Simulation summary

1. LiTl (space group Pm-3m): ab initio molecular dynamics (r²SCAN, at a learned potential's melting point) (remark: with its light atoms made heavier) AIMD mean atomic diffusivity in the liquid at the calculated T_m 1.2 10⁻⁵ cm²/s